{"formula": "La12Ni6Ga", "sg": "#204", "xc": "r2SCAN", "ρ_calc [g/cm3]": 6.62, "energy relative to competing phases [meV/atom]": -1, "atomisation energy per atom [eV atom⁻¹]": 4.37, "density of states at the Fermi level [per eV per atom]": 0.96}
{"formula": "rocksalt PbSe", "expt.": "density = 8.1 g/cm³ (clausthalite, 288 K), cohesive energy = 523 kJ/mol (heats of formation)", "xc": "r2SCAN+rVV10", "ρ_calc [g/cm3]": 8.21, "energy relative to competing phases [meV/atom]": -358, "atomisation energy per atom [eV atom⁻¹]": 3.57}